[a learned potential (on structures that it relaxed and DFT didn't)] aluminium trifluoride [Cmcm], ion: Cl, by: interstitial, charge: 0, directions: 1: MLIP Em(Cl_i) for the lowest-barrier path in a neutral cell = 0.68 eV